DFT results

PBEsol ΔSCF on r2SCAN+rVV10 geometries predicts that a surface Zr atom (bonded to 6 O, and to Cl of the adsorbate; 1.3 Å below the adsorbate-free surface's top heavy atom; one of 4 alike) beside reacted PCl3 (split into Cl2P (on O and Zr) and Cl (on Zr)) on clean monoclinic ZrO2(-111) surface (adsorbate coverage of 0.75 per nm²) (remark: its lab check passed, but had no case like this; other products may be lower; less sure for a transition metal in a compound) has a Zr 3d5/2 binding energy shift relative to the substrate peak of 0.07 eV. r2SCAN ΔSCF on r2SCAN+rVV10 geometries gives a Zr atom (in C6H18N3Zr; bonded to 3 N, and to 3 O of the surface) of the adsorbed product of the step Zr(NMe2)4 → Zr(NMe2)3* + NMe2* on bare monoclinic HfO2(-111) (coverage 0.76 per nm²) (remark: not checked against measurements; the product may have lower forms; less sure for a transition metal in a compound) a core-level Zr 3d5/2 binding-energy shift relative to Zr bonded to 4 N in gaseous Zr(NMe2)4 of 1.09 eV, an initial-state part of the Zr 3d5/2 shift (relative to Zr bonded to 4 N in gaseous Zr(NMe2)4) of 1.99 eV and a final-state (screening) part of the Zr 3d5/2 shift (relative to Zr bonded to 4 N in gaseous Zr(NMe2)4) of -0.90 eV. HSE06 ΔSCF on r2SCAN+rVV10 geometries gives a Zr atom (in C5H5Zr; bonded to 5 C, and to 3 O of the surface) of the adsorbed product of the step O-H* + (O)2Zr(C5H5)(NMe2)* → (O)3Zr(C5H5)* + HNMe2 (earlier: ZrCp(NMe2)3 binds at O-H and loses NMe2 as HNMe2, then the grafted group loses NMe2 as HNMe2 to another O-H) on am-SiO2 with a surface OH concentration of 4.1 per nm² (adsorbate coverage of 0.69 per nm²) (remark: not checked against measurements; one small patch, and a learned potential made the glass; the surface is metastable, as it has a lower form; the product may have lower forms; less sure for a transition metal in a compound) a Zr 3d5/2 core-level shift (CLS) vs. gas-phase CpZr(NMe2)3 Zr bonded to 3 N and 5 C of 2.47 eV.